crystal, case, method, remark, ΔE_sw (switching barrier) [meV per formula unit]
Cr-doped wurtzite GaN with Cr on 8.33% of cation sites, "σ = 0, Ga44Cr4N48 SQS (one configuration), homogeneous P reversal, wurtzite → h-BN-like → inverted wurtzite", HSE06 on r2SCAN+rVV10 geometries, not checked against measurements, 403.5